Formula  Case  Theory  Result
Σ3 (112)[1-10] symmetric tilt grain boundary in bcc Mo  elongated perpendicular to the interface at 0 K, in-plane lattice constrained, 20-site bicrystal, least width 2.7 Å, interfaces separated by 13 Å, 450 eV cutoff  r²SCAN  mean lateral stress (at the highest normal stress, tension positive) 25.4 GPa; shear stress on the boundary plane (at the highest normal stress) 0.0 GPa
interstitial phosphorus impurity at the Σ9 (114)[1-10] symmetric tilt grain boundary in body-centred cubic tungsten  uniaxial tensile strain along the GB normal at 0 K with fixed transverse dimensions, one phosphorus atom per 0.21 nm² of GB, bicrystal of 34 sites, 4.5 Å wide at its narrowest, 13 Å between GBs  r²SCAN  mean lateral stress (at the highest normal stress, tension positive) 15.4 GPa; shear stress on the boundary plane (at the highest normal stress) 0.0 GPa
perfect crystal of fcc Ir  pulled normal to (111) at 0 K with the lateral lattice held and no shear, in its smallest cell, which allows no slip  r²SCAN  mean lateral stress (at the highest normal stress, tension positive) 19.4 GPa
perfect crystal of hcp Ru  pulled normal to (10-12) at 0 K with the lateral lattice held and no shear, in its smallest cell, which allows no slip  r²SCAN  mean lateral stress (at the highest normal stress, tension positive) 21.0 GPa